Simulation summary

revPBE run on Cu2Al3 in P-3m1, (0001) surface, 20.2 Å film (remark: doubtful: it includes the strain energy of another functional's geometry) finished: γ_surf = 1.02 J/m2
DFT-PBEsol run on AlAs₅Ga₄ in Cm (remark: doubtful: it relaxed to a cell whose proportions differ from the given one's by over 8%) finished: c13 = 35.97 GPa, c33 = 141.5 GPa, c44 = 36.56 GPa, isotropic Poisson ratio (VRH) = 0.257, calculated Vickers hardness (empirical relation) = 6.240 GPa, longitudinal wave speed c_L in a polycrystal = 5.073 km s⁻¹